otherwise hydrogen-terminated Si(110) surface, band of the symmetric Si-Cl stretch of Cl bonded to Si (mixed with the Si-Si stretch of Si bonded to three Cl and Si; one mode per cell) at the reacting site after the step SiHCl3(g) → SiCl3* + H* (at two bonded surface atoms (bare Si and bare Si)), 1.3 nm² supercell
functional: DFT (PBEsol)
remark: not checked against measurements; the product may have lower forms
infrared intensity I⊥ (per cell, field perpendicular to the surface plane): 35 km/mol